First-principles data

Q: What does B2GP-PLYP-D3(BJ)//ωB97X-D3(BJ) give for the gas-phase dissociative ionization e⁻ + InMe(Me-amd) → InMe + Me-amd⁺ (rearranged) + 2 e⁻ (Me-amd: N,N'-dimethylacetamidinato) (remark: not checked against measurements)?
A: The thermochemical threshold at 0 K is 10.14 eV.

Task: estimate the r2SCAN+rVV10//rev-vdW-DF2 result for the surface reaction CH3OH(ads) + O(ads) → CH3O(ads) + OH(ads) on W(110) (remark: the same calculation in rev-vdW-DF2 missed its lab check; a lower minimum lies just before the saddle).
Answer: activation barrier with respect to the separately adsorbed reactants 0.29 eV

Task: estimate the PBEsol ΔSCF on r2SCAN geometries result for a cadmium dopant on a gallium site in β-Ga2O3 (charge -1, on the Ga site with 6 O at 1.94 to 2.07 Å, atom: O with 2 Ga at 1.80 Å and 1 Cd at 2.14 Å, 2.1 Å from the defect) (remark: such values missed their lab check).
Answer: ΔEB(O 1s) relative to the same site in the perfect lattice -0.91 eV and O 1s binding energy minus its site-averaged value in the defect-free lattice -0.80 eV

Task: estimate the r2SCAN + dilute-defect thermodynamics result for antisite zirconium on the aluminum sublattice in orthorhombic AlZr [Cmcm] (remark: not checked against measurements; uses lower magnetic states in which it wasn't relaxed).
Answer: apparent defect formation energy at 300 °C, stoichiometric composition 1.37 eV, apparent activation energy of defect formation at 300 °C for a 0.2 at.% Al excess 2.74 eV and apparent activation energy of defect formation at 300 °C for a 0.2 at.% Zr excess 0.00 eV

Task: estimate the PBE0-D3(BJ)//ωB97X-D3(BJ) result for gaseous AlH(NHtBu) (name: (tert-butylamido)hydridoaluminium) (remark: not checked against measurements).
Answer: vertical IP 7.46 eV, adiabatic IE 6.24 eV, electron affinity (vertical) 0.54 eV, EA_adiab 0.93 eV and anion VDE 1.25 eV

Task: estimate the RPBE//rev-vdW-DF2 result for the reaction Ru(tmm)(CO)3(g) + 4 SiHCl3(g) → RuSi(s) + 3 SiCl4(g) + 2 C2H2(g) + 3 CO(g) + 3 H2(g) (tmm: trimethylenemethane) (remark: this method missed its lab check, putting depositions too far uphill).
Answer: electronic energy change of the reaction, ΔE 5.53 eV, Gibbs reaction energy at 200 °C, all gases at 1 bar each 1.17 eV, Gibbs reaction energy at 300 °C, all gases at 1 bar each 0.38 eV and Gibbs reaction energy at 400 °C, all gases at 1 bar each -0.40 eV

Q: What does r2SCAN+rVV10 give for HBr-adsorbed α-quartz SiO2(0001) (1.4 molecules/nm², initially bare with Si–O–Si termination) (simulation cell with a 1.44 nm² cross-section parallel to the surface) (remark: a rebuilt layer, which a real surface needn't reach; from a provisional projection)?
A: The H-O ICOHP (avg.), added H attached to 1 O is -9.62 eV and the ICOBI-derived mean bond order of H–O bonds formed by added H having 1 O in the first coordination shell is 0.72.

Task: estimate the r2SCAN-D4/SMD//B3LYP-D4 result for the aqueous cleavage of the Si-O bond of SiF3-OSO2OH (a cluster model of SiO2 in sulfuric acid) by HF with H3O⁺ (with 3 extra water molecules treated explicitly, 1 mol L⁻¹ preassembled etchant, via an associative pathway) (remark: this method missed its lab check; the change with temperature is unreliable).
Answer: decadic logarithm of the Eyring–Polanyi rate per bond in s⁻¹ at 80 °C with the pre-formed etchant complex at 1 mol dm⁻³ 10.1

Task: estimate the r2SCAN result for an O atom (bonded to 2 In, 1 Ga and 1 Zn; 3.84 Å from the defect) at interstitial H (charge +1; as a hydroxyl; nearest metals Zn at 2.5 Å, Zn at 2.6 Å, In at 2.8 Å, Zn at 2.9 Å and Zn at 3.0 Å) in amorphous 2:1:2 indium-gallium-zinc oxide (remark: not checked against measurements; a learned potential made the glass; without the cell's charged background, about 0.2 eV higher per unit of positive charge; with the core hole its sign may differ).
Answer: initial-state O 1s core-level shift (CLS) from the mean O binding energy in the defect-free film -0.06 eV and defect-induced initial-state shift in the O 1s binding energy of the same atom 0.10 eV

Q: What does LDA give for a 4-layer stack of InSe in AbbA BaaB AbbA BaaB stacking (anion positions in capital letters, lowest atomic plane first) (remark: not checked against measurements)?
A: The difference in mean electrostatic potential at the atomic sites (layer 2 minus layer 1, counted from the bottom) is 17.7 mV, the difference in mean electrostatic potential at the atomic sites (layer 3 minus layer 2, counted from the bottom) is 0.0 mV and the difference in mean electrostatic potential at the atomic sites (layer 4 minus layer 3, counted from the bottom) is -17.7 mV.

Task: estimate the CCSD(T)//ωB97X-D3(BJ) result for the gas-phase ion-pair formation e⁻ + PhOMe → OPh⁻ + CH3⁺ + e⁻ (parent molecule: anisole) (remark: not checked against measurements).
Answer: thermochemical threshold at 0 K 10.29 eV

Q: What does B2GP-PLYP-D3(BJ)//ωB97X-D3(BJ) give for the gas-phase dissociative electron attachment e⁻ + CNMe → CN + CH3⁻ (parent molecule: methyl isocyanide) (remark: not checked against measurements)?
A: The thermochemical threshold at 0 K is 4.36 eV.